Simulation summary

[HSE06] monoclinic ordered Hf0.5Zr0.5O2 (Pc, No. 7), Ga replacing Hf neighboring F replacing O, an ordered alloy: binding energy (positive if they attract) (Fermi level at mid-gap) = 0.47 eV, binding energy (positive if they attract) (between neutral defects) = 4.88 eV
[r2SCAN+rVV10 with HSE06 band edges] α-tin selenide, native Se interstitial (remark: further charges may be stable): transition level above valence band (0/-2) = 0.94 eV, transition level below conduction band (0/-2) = 0.10 eV
[CCSD(T) embedded in RPA+] fluorite-type calcium fluoride, migration of the Ca vacancy, charge state -2 (remark: not checked against measurements): migration barrier (one hop, over the shortest distance, 3.85 Å) = 2.30 eV
[r2SCAN] ZnS (P63mc), (10-10) surface, ending in Zn5S5 over Zn6S6: filled surface states above valence top = 1.85 eV, tensile surface stress averaged over directions = -0.1 N/m
[r2SCAN with HSE06 band edges] hexagonal CuTb3SiSe7 (P6_3, No. 173), Se vacancy, site 6c at 0.1 0.58 0.74, in the growth that favours it most (remark: further charges may be stable): formation energy with Fermi level in mid gap = 1.71 eV
[HSE06] orthorhombic EuNaAsS4 (Ama2, No. 40), (120) slab, top layer half a layer of S, then half a layer of EuS2, half a layer of S and As, from the bulk band edges: ionization energy = 5.89 eV
[r2SCAN with HSE06 band edges] rhombohedral In6MoO12 (indium molybdenum oxide) (R-3, No. 148), N replacing O, site 18f at 0.02 0.18 0.88, in the growth that favours it most (remark: further charges may be stable): formation energy with Fermi level at valence band top (charge +3) = -3.09 eV, formation energy with Fermi level at valence band top (charge +2) = -1.04 eV, formation energy with Fermi level at valence band top (charge +1) = 1.25 eV, formation energy with Fermi level at valence band top (charge 0) = 3.58 eV, formation energy with Fermi level at valence band top (charge -1) = 4.97 eV
[r2SCAN+rVV10] rhombohedral AgYTeS (R-3m, No. 166), (0001) slab, top layer Ag, then Te: surface energy = 0.60 J/m²